Computed values

CsTi₂V₃O₁₂ in R-3c, No. 167 / r²SCAN+U / V/N 15.4 Å3/atom
BiGe₃O₈ in Immm, No. 71 / r²SCAN / V/N 10.8 Å3/atom
CdGaAsS in Pmm2, No. 25 / r²SCAN / V/N 24.0 Å3/atom
HgGa2S2 in P-6m2 / r²SCAN+rVV10 / V/N 23.6 Å3/atom
MgSnN₂ in R-3m, No. 166 / r²SCAN / V/N 11.2 Å3/atom
Zr₈Re in R-3, No. 148, NM calculation / r²SCAN / V/N 22.2 Å3/atom
ZrTaNb₄Sn₂ in P-4m2, No. 115 / r²SCAN / V/N 19.2 Å3/atom
MnAlSi in I4mm, No. 107 / r²SCAN+rVV10 / V/N 11.8 Å3/atom